vapor-phase abstraction reaction of Sn(CH$_{3}$)$_{4}$ with fluorine atoms producing Sn(CH$_{2}$)(CH$_{3}$)$_{3}$ and HF by ωB97X-D3(BJ) -> partial atomic charge (Hirshfeld) on Sn in product 1 0.51 e, d(F–H) of the new bond in the second product 0.93 Å, MBO of the newly formed F–H bond in product 2 0.97, Hirshfeld charge on F in the second product -0.22 e